Crystal, Space group, Functional, Elastic constant C44 [GPa], Poisson's ratio (Hill average), Longitudinal speed of sound in a polycrystal [km/s], Transverse speed of sound in a polycrystal [km/s], Elastic Debye temperature [K]
MgZn5Se2Te4, P3m1, PET-OMat-S (machine-learned potential), 16.53, 0.303, 3.738, 1.986, 216.7
Mn3TaSc2, "P4/mmm, No. 123", MACE-MPA-0 (machine-learned potential), 48.64, 0.213, 4.373, 2.640, 345.8